the gas-phase dissociative ionization e⁻ + InH2(NH2) → InH(NH2) + H⁺ + 2 e⁻ | r2SCAN-D4//ωB97X-D3(BJ) (remark: not checked against measurements) | 0 K thermochemical threshold energy: 16.54 eV
Mo in Im-3m, N–vacancy complex, equilibrated vacancies, P_NH3 = P_H2 = 1 bar, provided no compound phase forms | r2SCAN+rVV10 on rescaled r2SCAN geometries (remark: not checked against measurements) | log10 of the equilibrium concentration of dissolved N in atoms per host atom at 100 °C: -29.2 | log10 of the equilibrium concentration of dissolved N in atoms per host atom at 400 °C: -15.3 | log10 of the equilibrium concentration of dissolved N in atoms per host atom at 800 °C: -8.6
4H-SiC in P63mc, interstitial O, 4H polytype, charge -2, no free-carrier scattering, 1e20 defects/cm³ | PBEsol (partly with r2SCAN force constants) + T-matrix and Boltzmann transport (remark: the same calculation in r2SCAN missed its lab check on dopants that give free carriers; the defect's scattering is probably a little low) | average phonon-defect scattering rate at 2 THz: 0.26 ns⁻¹ | average phonon-defect scattering rate at 3 THz: 1.3 ns⁻¹ | average phonon-defect scattering rate at 4 THz: 4.1 ns⁻¹ | average phonon-defect scattering rate at 6 THz: 24 ns⁻¹ | average phonon-defect scattering rate at 8 THz: 94 ns⁻¹ | average phonon-defect scattering rate at 12 THz: 58 ns⁻¹
polar orthorhombic (Pca21) ZrO2 with Gd on 6.25% of the cation sites, Ge on 3.12% of the cation sites and compensating vacancies on 1.56% of the O sites, stress-free, one quasi-random Zr29Gd2GeO63 cell | r2SCAN+rVV10 | mean net Bader charge of Gd: 2.21 e | mean net Bader charge of Zr: 2.69 e | mean net Bader charge of Ge: 2.48 e | mean net Bader charge of O: -1.35 e
the aqueous conversion of [Ni(C2H3O2)(H2O)5]⁺ (octahedral, triplet, ligand bound by 1 carboxyl O) to [Ni(C2H3O2)(H2O)4]⁺ (octahedral, triplet, ligand bound by 2 carboxyl O), balanced by liquid water; ligand, in any protonation state: acetate | PBE0-D3(BJ)/SMD//B3LYP-D4 with no outer waters (remark: not checked against measurements) | standard Gibbs free energy change at 25 °C: 5.3 kJ mol⁻¹
amorphous Al2O3 with 7.2 OH per 100 Å² of surface, reaction O-H* + MoOF4 → O-MoOF3* + HF at a full inhibitor layer of acetylacetone (enol) (bound by Hacac + OH* → C5H7O2* + H2O; 3.6 per nm²), less one molecule per cell,, 1.11 nm² surface unit cell, gas-phase pressure of 10 Pa | transition-state theory on rev-vdW-DF2//r2SCAN+rVV10 (remark: not checked against measurements; from a constrained structure, not a true saddle; one patch of a glass that a learned potential made; the slab has a lower form; the top may be a constrained point on the way into the layer; with estimated vibrations) | Arrhenius activation energy for reaction from the adsorbed state (400 °C): 0.71 eV | log10 of the forward rate constant from the adsorbed state (s⁻¹) at 400 °C: 7.9 | log kb (base 10, backward reaction, s⁻¹) at 400 °C: 5.3 | log10 of the reactive sticking coefficient at 400 °C: -3.4
bare W(110), ordered monolayer of the thiol C12H23F3S (R-SH → RS* + ½ H2, R = 12,12,12-trifluorododecyl), 4.04 molecules per nm², 2 per cell | rev-vdW-DF2 (remark: this kind of calculation missed its lab check) | z_max(molecules) − z_max(uncoated surface), excluding H atoms: 14.7 Å
Ru(10-10) slab, initially bare, with O surface coverage of 17.4 atoms per square nanometre, removal of one surface atom as RuO4(g), in-plane supercell area: 0.92 nm2 | rev-vdW-DF2//r2SCAN+rVV10 (remark: not checked against measurements; a rebuilt layer, which a real surface needn't reach; an upper bound; r2SCAN+rVV10's magnetism here may be an artefact) | energy required for removal at the least strongly held site found, any ligands being taken from the surface: 5.28 eV
α-GeTe in R3m, substitutional hafnium impurity at the germanium site (HfGe) | HSE06 (remark: a further charge may be stable; this method missed its lab check) | highest stable charge q: 2 e | lowest thermodynamically stable charge state: 0.00 e
a-In–Ga–Zn–O with cation ratio In:Ga:Zn = 2:2:1, O atom (bonded to 1 In and 2 Ga at 1.84 to 2.09 Å), non-defective cell, melt-quench realization 2 | LAK on r2SCAN geometries (remark: such values missed their lab check; a learned potential made the glass) | NQCC C_Q for ¹⁷O: 5.67 MHz
Ti3O in P312, r2SCAN structure | LAK + Boltzmann transport with a constant relaxation time (remark: the same calculation in r2SCAN missed its lab check on Hall coefficients for a constant mean free path; a component's sign depends on the scattering that is assumed) | initial slope dρ_H/dB of the ordinary Hall resistivity for B ∥ a at 295 K (negative if electron-like): -0.057 ×10⁻¹⁰ m³/C | ordinary part of the weak-field Hall coefficient at 295 K for H//c (RH < 0 if electron-like): 2.12 ×10⁻¹⁰ m³/C | low-field ordinary Hall constant at 295 K, averaged over field directions (positive if hole-like): 0.668 ×10⁻¹⁰ m³/C
a-In–Ga–Zn–O with cation ratio In:Ga:Zn = 2:3:1, Zn atom (bonded to 3 O and 1 H; to 4 O without the defect; 1.74 Å from the defect) at interstitial H (charge -1; as H on metal; nearest metals Ga at 1.6 Å, Zn at 1.7 Å, Ga at 2.5 Å, Ga at 3.0 Å and In at 3.0 Å) | LAK on r2SCAN geometries (remark: such values missed their lab check; a learned potential made the glass; usually not the lowest form at this charge; includes a lasting rearrangement of the glass) | ⁶⁷Zn quadrupole coupling constant (C_Q): 23.3 MHz
monoclinic O2Zr in P2_1/c, substitutional beryllium impurity at the zirconium site (BeZr), defect charge of -2 | r²SCAN (remark: such values missed their lab check) | O 1s EB(defective) − EB(pristine) in the initial-state picture for an atom 1.7 Å from the defect centre: -0.53 eV | initial-state O 1s core-level binding-energy shift relative to the perfect crystal, averaged over 2 atoms 1.8 Å from the defect center: -0.43 eV | O 1s EB(defective) − EB(pristine) in the initial-state picture for an atom 2.6 Å from the defect centre: -0.95 eV | O 1s EB(defective) − EB(pristine) in the initial-state picture for an atom 2.7 Å from the defect centre: -0.94 eV | initial-state O 1s BE shift vs. pristine bulk (one atom at 2.8 Å from the defect center, lower-valued of 2 distinct environments there): -0.89 eV | initial-state O 1s core-level shift (CLS, binding-energy scale) from pristine bulk for one atom in the shell 2.8 Å from the defect center, higher in value of the shell's 2 site classes: -0.79 eV
amorphous oxide of In and Zn in the atomic ratio 1:1, O atom (bonded to 3 In; to 4 In without the defect; 3.47 Å from the defect) at an O vacancy (charge 0; the missing O was bonded to 3 In and 1 Zn; nearest metals In at 2.0 Å, In at 2.4 Å, Zn at 2.6 Å, In at 2.8 Å and Zn at 3.4 Å) | r²SCAN (remark: not checked against measurements; a learned potential made the glass; with the core hole its sign may differ) | initial-state O 1s core-level shift (CLS) from the mean O binding energy in the defect-free film: 0.14 eV | initial-state contribution to the O 1s binding energy shift, referenced to the same atom with no defect present: -0.59 eV
monoclinic (P21/c) HfO2 where Al and Si occupy 6.25% and 3.12% of the cation sites and compensating vacancies occupy 1.56% of the O sites, fully relaxed, single Hf29Al2SiO63 SQS | PBEsol | orientationally averaged static dielectric constant, clamped cell: 18.8 | ε_min^S (static, smallest principal value): 15.8 | middle eigenvalue of the static dielectric tensor at fixed strain: 18.1 | ε_max^S (static, largest principal value): 22.6
perovskite-phase SrTiO3 with Ba occupying 4 of the Sr sites in 8 formula units, one quasi-random cell, (001) film at +3% biaxial strain, space group Ama2, pseudocubic axes a ≤ b | r2SCAN+rVV10 (remark: this method missed its lab check; for one orientation of the dopants; the cell is polar, so this may be a frozen ferroelectric's response; r2SCAN+rVV10 missed a lab check of how strain shifts anatase's soft mode; omits the quantum motion that keeps real SrTiO3 non-polar) | soft-mode frequency along the a axis: 142 cm^-1 | soft phonon frequency for polarization along b: 142 cm^-1 | c-axis soft-mode frequency: 152 cm^-1 | relative weight of the soft mode in the phonon part of the permittivity (E ∥ a): 0.19 | fraction of the b-axis ionic permittivity due to the soft mode: 0.19 | Δε_soft/ε_ion along c: 0.20
gas-phase association complex of WF6 and Si(NH2)4 preceding formation of W(NHSi(NH2)3)F5 with loss of HF, singlet; second reactant: a molecular model of an amino group; surface modeled: silicon nitride | PBE0-D3(BJ)//ωB97X-D3(BJ) (remark: not checked against measurements) | enthalpy at 298 K with respect to the infinitely separated reactants: -47.1 kJ mol⁻¹
electron-induced heterolysis Mg(NCO)2 → Mg(NCO)⁺ + NCO⁻ in the gas phase | r2SCAN-D4//ωB97X-D3(BJ) (remark: not checked against measurements) | 0 K thermochemical threshold energy: 9.05 eV
gas-phase ion-pair formation e⁻ + Ge(OEt)2 → Ge(OEt)⁺ + OEt⁻ + e⁻ | B2GP-PLYP-D3(BJ)//ωB97X-D3(BJ) (remark: not checked against measurements) | 0 K thermochemical threshold energy: 8.68 eV
gaseous ZnEt(NiPr2), name: (diisopropylamido)(ethyl)zinc | ωB97M-V//ωB97X-D3(BJ) (remark: not checked against measurements) | IE_v: 7.24 eV | adiabatic IP: 7.00 eV
a-In–Ga–Zn–O with cation ratio In:Ga:Zn = 1:3:2, In atom (bonded to 6 O at 2.16 to 2.30 Å), non-defective cell, melt-quench realization 1 | r²SCAN (remark: such values missed their lab check, which had only other elements; a learned potential made the glass) | nuclear quadrupole interaction constant C_Q(¹¹⁵In): 122 MHz | quadrupolar asymmetry parameter ηQ: 0.24
gas-phase dissociative ionization e⁻ + Ga(OEt)2 → Ga(OEt)⁺ + OEt + 2 e⁻ | ωB97M-V//ωB97X-D3(BJ) (remark: not checked against measurements; unsure, as CCSD(T) disagrees; a structure keeps a stray imaginary mode) | 0 K thermochemical threshold energy: 10.18 eV
C2H6* dissociation to 2 CH3* on the Al/Ir termination of IrAl(110) | optB88-vdW//rev-vdW-DF2 (remark: the same calculation in rev-vdW-DF2 missed its lab check) | activation barrier relative to the adsorbed reactant: 2.92 eV | transition-state energy relative to the gas-phase reactant: 2.64 eV
isolated system of one neutral niobium atom and one neutral molybdenum atom, lowest state identified, atoms colliding head-on, vs. initial relative kinetic energy | scalar-relativistic MP2 (remark: not checked against measurements; far from CCSD(T), as second order isn't enough) | r_min(E = 30 eV): 1.306 Å